Calculated properties

Compound  Symmetry  Functional  Computed excess of the least direct gap over the band gap by G0W0, before the exciton [eV]
cubic Au₃BrRb₄  Im-3m  G0W0@r2SCAN  0.00
monoclinic O₄₄Sn₂₃  P2/m  G0W0@r2SCAN  1.38
cubic boron nitride  F-43m  G0W0@r2SCAN  4.97
monoclinic O₆SeSi₃  Cm  G0W0@r2SCAN  0.00
Th5SnO12  Pca21  G0W0@r2SCAN  0.24
trigonal AlGa₂P₃  P3m1  G0W0@r2SCAN  0.52
trigonal O₆PbSi₂  P-31m  G0W0@r2SCAN  0.19
orthorhombic Al₂MgSb₂Te₂Zn  Pmn2₁  G0W0@r2SCAN  0.00
BaPdP2O7  C2/m  G0W0@r2SCAN  0.04
monoclinic hafnium oxide  -  G0W0@r2SCAN  0.08
tetragonal Ba₂H₂MgO₂  I4/mmm  G0W0@r2SCAN  0.06
CsGaS2-mC16  C2/c  G0W0@r2SCAN  0.06
CdTiO3  Pnma  G0W0@r2SCAN  0.00
tetragonal Be₂GeS₄  I-42m  G0W0@r2SCAN  0.65